Computed values

Compound & Space group & Theory & Distance to the next valence band [eV] \\
\hline
Rb$_2$C$_6$O$_4$Br$_2$·2H$_2$O & P2$_1$/c & r2SCAN+rVV10 & 0.00 \\
SrGa2Br6 & R3 & r2SCAN+rVV10 & 0.95 \\
SnCdCa$_2$Cl$_8$ & P2/m & r2SCAN+rVV10 & 1.43 \\
C11H11NO6 & P-1 & r2SCAN+rVV10 & 0.05 \\
NaAsTeO6 & P-31c & r2SCAN meta-GGA & 0.00 \\
SnK$_2$S$_3$ & P-1 & r2SCAN+rVV10 & 0.01 \\
Dy$_2$SrS$_4$ & Pnma & r2SCAN meta-GGA & 0.03 \\
SrBiCuSe3 & P21/m & r2SCAN+rVV10 & 0.25 \\